Y2Sc3In2N7 in R3m, -3% biaxial strain in the (0001) plane; vdW-DF3-opt2; calculated energy gap 0.41 eV
In3Al2GaSb6 in C2/m; DFT (PBEsol); atomic volume 25.2 Å³ per atom
Lu2B2O4SeS in Cm, no. 8; DD-PBE0+SOC; calculated energy gap 4.36 eV
SnGa2ZnO6 in P-3m1, no. 164; r²SCAN+D3(BJ)-ATM; formation energy per atom -1.81 eV/atom
NaLiO2 in P63/mmc; DFT-LDA; calculated energy gap 1.63 eV
BaLuO6Br in P312; DFT (PBEsol); bulk modulus 83 GPa
ZrRu2Si in Fm-3m, -3% uniaxial strain along [001]; BLYP; atomic volume 15.6 Å³ per atom
PtBiIn3 in Cm, no. 8; DFT-LDA; average DOS within approximately ±0.4 eV of the Fermi level 0.421 states/eV per atom